{"formula": "gaseous [LiBr]2", "case": "name: lithium bromide dimer", "xc": "ωB97X-D3(BJ)", "Li–Li distance [angstrom]": 2.641, "shortest d(Li–Br) [angstrom]": 2.332}